DFT results

When ordered Sc0.6Al0.4N (#71) is calculated with PBEsol, the energy of formation is -1.73 eV/atom.

We ran MACE-MPA-0 (machine-learned potential) on Cr4FeRu3N2 (I4/mmm) and found that its energy of formation is -0.11 eV/atom.